reduced-density amorphous InGaZnO$_4$ (ρ = 5.24 g cm⁻³), O atom (bonded to 1 In, 1 Ga and 2 Zn; 3.59 Å from the defect) at interstitial H (charge +1; as a hydroxyl; nearest metals Ga at 2.4 Å, Zn at 2.7 Å, Zn at 2.9 Å, Zn at 2.9 Å and Ga at 3.1 Å)
functional: HSE06 on r²SCAN geometries
remark: such values missed their lab check; a learned potential made the glass; the sign means little, as η is near 1
NQCC C_Q for ¹⁷O: 3.78 MHz